Calculated properties

According to RPBE on rescaled rev-vdW-DF2 geometries, O ingress at the Si-terminated (011) face of PtSi (axes b < a < c, 1.3 O atoms/nm², from its most stable site on the surface to that up to 2.37 Å deep) (remark: not checked against measurements; metastable, as a structure with a displaced host atom lies lower; the saddle leads to a state with a displaced host atom) has a zero-point-exclusive overall barrier height of 2.77 eV.
At the r²SCAN-D4//rev-vdW-DF2 level, the sublimation Hf2(C8H20N2Si)4(s) → Hf2(C8H20N2Si)4(g) (C8H20N2Si has SMILES CC(C)[N-][Si](C)(C)[N-]C(C)C) (P21/c molecular solid, 4 f.u. in each primitive cell, hypothetical packing borrowed from the analogous zirconium compound) (remark: the same calculation in rev-vdW-DF2 missed its lab check on differences between like compounds) shows a static-lattice sublimation energy of 163.7 kJ mol⁻¹, a heat of sublimation at 298 K (approximated as static energy − 2RT) of 158.7 kJ mol⁻¹ and a D4 vdW part of the vibrationless sublimation energy of 128.1 kJ mol⁻¹.
At the HSE06 on r²SCAN geometries level, Zn-doped GaAlAs2 (P-4m2, 1.4×10²¹ cm⁻³, 12.5% of Ga sites substituted) (non-SOC calculation, ordered alloy host at its undoped r2SCAN lattice constants, periodic neutral impurity array) (remark: not checked against measurements) shows a Γ-valley energy relative to the conduction band minimum in the undoped host of 0.049 eV, a doping-induced shift of the Γ valley relative to the conduction band edge of -0.008 eV, an energy of the conduction-band valley on the Γ→M line at 0.94 of its length relative to the CB minimum, undoped host of 0.254 eV and a shift on doping of the conduction valley located 0.94 of the way from Γ to M relative to the conduction band minimum of -0.054 eV.
According to RPBE at r²SCAN's lattice, a Si_Zr center in monoclinic ZrO2 (charge -1, C1 symmetry, local vibrational mode: the 2nd highest of 2, mainly a stretch of O-Si) (remark: its lab check passed, but had no case like this; may lie within the host's longitudinal optical band) has a harmonic wavenumber of 794 1/cm.
According to r²SCAN+rVV10, the etch step H(g) → H (on its neighbour Si), with the surface's Si-Si parted (the first reaction of H• near the Si-Si back bond of (*Ge)(*GeCl)(*Si)SiCl) on Si0.5Ge0.5(100) 2×1 with a single Cl bonded to each dimer atom (1.22 nm² surface cell) (remark: not checked against measurements; one random arrangement of the alloy) has an adsorption energy before reaction (negative if bound) of -0.07 eV and an energy of the product relative to the separated reactants of -1.02 eV.
According to r²SCAN ΔSCF, an O atom (neighbours Ga at 1.80 Å (which has 4 O), Ga at 1.85 Å (4 O), In at 2.39 Å (6 O)) in amorphous In-Ga-O with In:Ga = 1:2 (defect-free, melt-quenched sample 6) (remark: not checked against measurements; a learned potential made the glass) has an O 1s BE shift vs. mean O BE of the defect-free film of 0.13 eV.
At the r²SCAN + T-matrix level, interstitial As in diamond cubic Si [Fd-3m] (charge +1) (remark: not checked against measurements) shows a lowest phonon scattering resonance frequency (sharp or broad) from phase-shift analysis of 2.1 THz.
According to harmonic transition-state theory on RPBE//rev-vdW-DF2, the reaction CH3CH(CH3)OH* → CH3C(CH3)OH* + H* on Mo(110) precovered with 2.9 (CH3)3CN per nm² (1.75 nm² cell) (remark: may be too fast, as any rise to the separated fragments isn't counted) has a log10(sr) at 300 °C, with sr the reactive sticking coefficient without blocking by the layer of -28.2.
According to HSE06//r²SCAN+rVV10, the removal of one surface atom as NH3(g) on restructured clean β-Si3N4(0001) after a surface hydrogen uptake of 2.7 atoms nm⁻² (1.50 nm² surface cell) (remark: not checked against measurements; an upper bound) has a lowest-energy removal cost among the sites examined, any ligands taken off the surface of 6.73 eV.
At the r²SCAN-D4/SMD//B3LYP-D4 level, the cleavage of the Si–N bond by aqueous F⁻ in the SiF3-NHCH3 cluster model of SiCN (3 additional explicit water molecules, 1 M etchant, associative mechanism) (remark: this method missed its lab check; no saddle was found, so a constrained structure stands in for it) shows a ΔG‡(TS1) vs. separated reactants (Si–F formation, 25 °C) of 23.5 kJ mol⁻¹.
At the r²SCAN level, In diffusion by exchange with a vacancy in TiN [Fm-3m, cubic] (substitutional on the N site, paired with a N vacancy, chemical potentials limited by the elemental phases or spontaneous vacancy formation, competing compounds neglected) (remark: this method missed its lab check; an upper bound; diffusion in real samples may be far faster) shows a Q with thermal equilibrium vacancies (Ti-rich limit) of 3.01 eV and a Q with thermal equilibrium vacancies (N-rich limit) of 5.22 eV.
At the PBEsol on HSE06 geometries level, La on Hf's site next to Ta on Hf's site in monoclinic HfO2 [P21/c] (charge -1, spin 1/2, about C1 symmetry, nucleus: Ta with 7 O at 1.98 to 2.25 Å, part of the defect and with the most spin) (remark: transition-metal guests' couplings missed their lab check; much of the isotropic part may be the PAW potential's error; the PAW potential made test molecules' isotropic parts too large; the orbital term is left out, and may be large; the isotropic part lacks core polarization) shows an isotropic hyperfine coupling constant of ¹⁸¹Ta of -266 MHz.
According to HISS, the oxygen-vacancy–sulfur complex near the interface of o-Hf0.5Zr0.5O2(100) grown on a-SiO2 (0.3 Å from interface 1, on the orthorhombic Hf0.5Zr0.5O2 side) (remark: one site in one model; a metastable level in HSE06; includes a wider rearrangement of the stack; the same calculation in HSE06 missed its lab check) has a (+3/+2) charge transition level above the VBM of orthorhombic Hf0.5Zr0.5O2 of 1.91 eV.
According to G0W0@ωB97X-D3(BJ)//ωB97X-D3(BJ), gaseous Ta(SiCl3)Cl4 (name: tetrachloro(trichlorosilyl)tantalum) (remark: not checked against measurements) has an electron binding energy of occupied level 1, numbered downward from the highest with degenerate levels taken together of 9.8 eV, an electron binding energy of occupied level 2, numbered downward from the highest with degenerate levels taken together of 11.6 eV, an electron binding energy of occupied level 3, numbered downward from the highest with degenerate levels taken together of 12.0 eV, an electron binding energy of occupied level 4, numbered downward from the highest with degenerate levels taken together of 12.3 eV, an electron binding energy of occupied level 5, numbered downward from the highest with degenerate levels taken together of 12.8 eV and an electron binding energy of occupied level 6, numbered downward from the highest with degenerate levels taken together of 13.3 eV.
According to r²SCAN with a full core hole, an O atom (neighbours In at 2.08 Å (which has 5 O), In at 2.11 Å (6 O), In at 2.12 Å (6 O)) in amorphous In-Ga oxide (In:Ga = 3:1) (defect-free, quenched sample 5, 1 eV broadening, energy scale calibrated to ZnO's measured peak) (remark: such values missed their lab check; a learned potential made the glass) has an O K-edge XANES onset energy at σ = 0.25 Mb of 531.51 eV, an O K-edge XAS centroid (528–548 eV) of 538.36 eV, an O K-edge XAS peak position (1st of 3 peaks) of 533.2 eV, an O K-edge XAS peak position (peak 2 of 3) of 535.7 eV and an energy of the 3rd of 3 absorption maxima at the oxygen K edge of 538.4 eV.
According to r²SCAN, an In atom (bonded to 5 O; 3.96 Å from the defect) at interstitial H (charge -1; as H on metal; nearest metals In at 1.8 Å, Ga at 2.9 Å, Ga at 3.0 Å, Ga at 3.2 Å and Ga at 3.3 Å) in amorphous In-Ga-O with In:Ga = 1:1 (remark: such values missed their lab check, which had only other elements; a learned potential made the glass; usually not the lowest form at this charge) has an indium-115 quadrupolar coupling C_Q of 304 MHz and a quadrupole asymmetry parameter η of 0.74.